First-principles data

At the DFT (PBEsol) level, cubic TaNb5 in F-43m, No. 216 shows a volume of 18.1 Å³/atom.